Simulation summary

formula, symmetry, method, remark, ΔE_mix vs. C2/m Bi4Se4TeS and C2/m Sc4Se4TeS [meV per atom]
monoclinic ordered ScBiSe2Te0.5S0.5, C2/m, HSE06 hybrid DFT, doubtful: it includes the strain energy of another functional's geometry, 25.23